Computed values

Q: What does RPA@r²SCAN give for ScTiHfN (P-3m1)?
A: The ΔH_f is -0.90 eV atom⁻¹.